Calculated properties

Compound	Space group	System	Method	Remark	Effective mass of electrons [mₑ]
La2TiGeO7	Cmc2_1	[001]–[100] shear strain: +4.5%	DFT-PBEsol	doubtful	2.27